Simulation summary

r2SCAN meta-GGA gives Fe4LiN4(013) surface (space group P2_1/m) a surface energy of 1.0 J/m2.
r2SCAN meta-GGA predicts that the (01-1) surface of Fe13Si2 (space group P-1) has a surface energy of 2.5 J/m2.
r2SCAN meta-GGA predicts that B2BaC2(101) surface (space group I4/mcm) has a surface energy of 0.9 J/m2.